Simulation summary

beta-Al2TiO5 in Cmcm, -2.4% uniaxial strain along [010] by rigid-ion Morse (force field) → volume 10.1 Å3/atom
Cd4ZnS3Se2 in Imm2 by Stillinger-Weber (force field) → lowest optical phonon frequency at Γ (imaginary shown as negative) 67.65 cm⁻¹
GaInO₄Zn in R3m, +1% biaxial strain in the (0001) plane by r2SCAN → mean κ_lat (T = 300 K) 20.77 W/m-K, lattice contribution to the thermal conductivity normal to the c axis at 300 K 22.21 W/m-K, c-axis component of the lattice thermal conductivity tensor at 300 K 17.90 W/m-K, direction-averaged lattice contribution to the thermal conductivity at 300 K with every element isotopically pure 21.16 W/m-K
CO₈Si₃ in P1 by HSE06 (remark: doubtful: it includes the strain energy of another functional's geometry) → SiO₂–CO₂ mixing energy (P1 endmembers as reference) 45.36 meV per atom
BaMgO₂ in P4/nmm by rigid-ion Morse (force field) → lowest optical phonon frequency at Γ (imaginary shown as negative) 63.02 cm⁻¹
InO₈Sc₃Sr₂ in Cm by PBEsol (remark: doubtful) → harmonic mean of the directional hole effective masses 1.371 m_0
Rb2LaScS4 in P-3m1, on the lattice of Rb2YScS4 by optB88-vdW → calculated direct band gap 2.159 eV
Ge₂LaNi₂ in I4/mmm by r2SCAN → electronic DOS in a window of about ±0.2 eV centered on the Fermi energy 0.771 states/eV per atom, intraband plasma frequency ω_p (isotropic average) 4.616 eV, in-plane Drude plasma frequency 4.254 eV, unscreened plasma frequency along c 5.266 eV, direction-averaged ρλ 11.47 10⁻¹⁶ Ω m², in-plane ρλ product 12.60 10⁻¹⁶ Ω m²
Ag₂CdSe₄Si in I4̄2m by PBEsol → volume 25.0 Å3/atom
AlIn₂N₅Sc₂ in R3m, on the lattice of Y2Sc2AlN5 by HSE06 → calculated band gap 2.13 eV
InGa5As3Sb3 in P3m1 by PET-MAD-S 1.6 (machine-learned potential) → G_Hill 32.33 GPa, Young's modulus (Voigt–Reuss–Hill average) 81.04 GPa, stiffness matrix element C11 101.9 GPa, stiffness matrix element C12 33.86 GPa, stiffness matrix element C13 26.85 GPa, stiffness matrix element C33 114.0 GPa
Nb₅Ru in P4/mmm by r2SCAN → electronic DOS in a window of about ±0.2 eV centered on the Fermi energy 0.766 states/eV per atom